r²SCAN gives Zr3Ru2IrGa3 (space group P-62m, #189) (remark: metallic, and in good metals electrons carry most of the heat) a bulk-to-shear modulus ratio of 3.00, a longitudinal elastic wave velocity (v_l) of 5.07 km s⁻¹, a v_t of 2.43 km s⁻¹, a v_m of 2.74 km s⁻¹, a T_D of 317 K and a minimum lattice thermal conductivity κ_min of 0.84 W m-1 K-1.
r²SCAN gives SrLa2Ni4Ga2 (space group C2/m, #12) (remark: metallic, and in good metals electrons carry most of the heat) a bulk-to-shear modulus ratio of 3.20, a longitudinal elastic wave velocity (v_l) of 4.00 km s⁻¹, a v_t of 1.88 km s⁻¹, a v_m of 2.11 km s⁻¹, a T_D of 232 K and a minimum lattice thermal conductivity κ_min of 0.59 W m-1 K-1.
r²SCAN+rVV10 predicts that C6H15ClN2O (space group P2_1, #4) has a bulk-to-shear modulus ratio of 2.03, a longitudinal elastic wave velocity (v_l) of 4.23 km s⁻¹, a v_t of 2.31 km s⁻¹, a v_m of 2.57 km s⁻¹, a T_D of 372 K and a minimum lattice thermal conductivity κ_min of 1.2 W m-1 K-1.
r²SCAN predicts that Sc5Au2Sb (space group I4/mcm) (remark: metallic, and in good metals electrons carry most of the heat) has a bulk-to-shear modulus ratio of 2.39, a longitudinal elastic wave velocity (v_l) of 4.23 km s⁻¹, a v_t of 2.19 km s⁻¹, a v_m of 2.45 km s⁻¹, a T_D of 261 K and a minimum lattice thermal conductivity κ_min of 0.61 W m-1 K-1.
r²SCAN predicts that YPdGe (space group Imm2, #44) (remark: metallic, and in good metals electrons carry most of the heat) has a bulk-to-shear modulus ratio of 2.10, a longitudinal elastic wave velocity (v_l) of 4.82 km s⁻¹, a v_t of 2.60 km s⁻¹, a v_m of 2.90 km s⁻¹, a T_D of 321 K and a minimum lattice thermal conductivity κ_min of 0.77 W m-1 K-1.
r²SCAN gives Bi6TeO12 (space group R-3, #148) a bulk-to-shear modulus ratio of 2.73, a longitudinal elastic wave velocity (v_l) of 3.45 km s⁻¹, a v_t of 1.71 km s⁻¹, a v_m of 1.92 km s⁻¹, a T_D of 229 K and a minimum lattice thermal conductivity κ_min of 0.61 W m-1 K-1.
r²SCAN predicts that Ba2Co2Ge2N (space group P-1, #2) (remark: metallic, and in good metals electrons carry most of the heat) has a bulk-to-shear modulus ratio of 1.93, a longitudinal elastic wave velocity (v_l) of 3.82 km s⁻¹, a v_t of 2.11 km s⁻¹, a v_m of 2.36 km s⁻¹, a T_D of 252 K and a minimum lattice thermal conductivity κ_min of 0.58 W m-1 K-1.
r²SCAN+rVV10 gives Bi4SnTe7 (space group P-3m1) a bulk-to-shear modulus ratio of 1.60, a longitudinal elastic wave velocity (v_l) of 2.79 km s⁻¹, a v_t of 1.63 km s⁻¹, a v_m of 1.81 km s⁻¹, a T_D of 165 K and a minimum lattice thermal conductivity κ_min of 0.32 W m-1 K-1.
r²SCAN gives scheelite-type potassium tetraoxorhenate(VII) a bulk-to-shear modulus ratio of 1.85, a longitudinal elastic wave velocity (v_l) of 3.04 km s⁻¹, a v_t of 1.70 km s⁻¹, a v_m of 1.90 km s⁻¹, a T_D of 220 K and a minimum lattice thermal conductivity κ_min of 0.54 W m-1 K-1.
r²SCAN predicts that LaPt2AlSi (space group P4/nmm, #129) (remark: metallic, and in good metals electrons carry most of the heat) has a bulk-to-shear modulus ratio of 3.63, a longitudinal elastic wave velocity (v_l) of 4.32 km s⁻¹, a v_t of 1.94 km s⁻¹, a v_m of 2.19 km s⁻¹, a T_D of 245 K and a minimum lattice thermal conductivity κ_min of 0.64 W m-1 K-1.
r²SCAN+U predicts that AlVAsO6 (space group P4_2nm, #102) has a bulk-to-shear modulus ratio of 1.62, a longitudinal elastic wave velocity (v_l) of 9.58 km s⁻¹, a v_t of 5.58 km s⁻¹, a v_m of 6.19 km s⁻¹, a T_D of 879 K and a minimum lattice thermal conductivity κ_min of 2.6 W m-1 K-1.
r²SCAN predicts that Zr2IrPt (space group Pmc2_1, #26) (remark: metallic, and in good metals electrons carry most of the heat) has a bulk-to-shear modulus ratio of 3.76, a longitudinal elastic wave velocity (v_l) of 4.37 km s⁻¹, a v_t of 1.94 km s⁻¹, a v_m of 2.18 km s⁻¹, a T_D of 245 K and a minimum lattice thermal conductivity κ_min of 0.65 W m-1 K-1.